First-principles data

Sc$_6$Ag$_5$Sn(001) surface in Immm (14.4 Å slab) was studied in HSE, where its computed electronic band gap equals 0.0 eV.

Nb$_2$IrAl$_3$(10$\bar{1}$0) surface in P6$_3$/mmc (4.5 Å slab) was studied in MS0, where its computed electronic band gap equals 0.0 eV.